First-principles data

With r²SCAN-D4//ωB97X-D3(BJ), we obtain for the gas-phase dissociative ionization e⁻ + InMe3(PH3) → InMe3 + PH3⁺ + 2 e⁻ (remark: not checked against measurements) a thermochemical threshold Eth(0 K) of 10.00 eV.
Calculations on P on Ga's site in wurtzite GaN (space group P63mc) (charge +2, no free-carrier scattering, 1e20 defects/cm³) with r²SCAN + T-matrix and Boltzmann transport (remark: this method missed its lab check on dopants that give free carriers; the defect's scattering is probably a little low) yield a defect contribution to the mean phonon scattering rate at 1 THz of 0.024 ns⁻¹, a defect contribution to the mean phonon scattering rate at 1.5 THz of 0.13 ns⁻¹, a defect contribution to the mean phonon scattering rate at 2 THz of 0.45 ns⁻¹, a defect contribution to the mean phonon scattering rate at 3 THz of 2.9 ns⁻¹, a defect contribution to the mean phonon scattering rate at 4 THz of 15 ns⁻¹ and a defect contribution to the mean phonon scattering rate at 6 THz of 76 ns⁻¹.
With ωB97M-V/SMD//B3LYP-D4 with 12 explicit outer waters, we obtain for [Ru(C3H6NO2)(H2O)4]²⁺ dissolved in water (octahedral, doublet, ligand bound by 1 amine N and 1 carboxyl O; ligand, in any protonation state: β-alaninate) a Σq_IAO(outer H2O) of 0.61 e.
Calculations on (CH)_Te in free-standing monolayer GaTe with rev-vdW-DF2 (remark: a lower bound, as the guest's own compounds aren't counted; not checked against measurements) yield an E_form (neutral), Ga-rich, C from graphite and H from H2(g) of 1.76 eV and an E_form (neutral), Te-rich, C from graphite and H from H2(g) of 2.33 eV.